DFT results

r2SCAN+rVV10 run on densified SiO2 glass, one Ne atom, at one cell's bottleneck, in a ring of 8 Si and 8 O atoms, centred 1.85 Å from the nearest atom of the undisturbed glass, closest contact Ne to O 2.28 Å (remark: not checked against measurements; the glass is a bond-switching model) finished: permeation energy barrier ΔE_perm (top of the easiest pathway through the glass, with the free gas as zero) = 0.82 eV, percolation barrier for diffusion through the glass, measured from the deepest site = 0.99 eV, zero-point vibrational energy correction to the permeation barrier height = 0.03 eV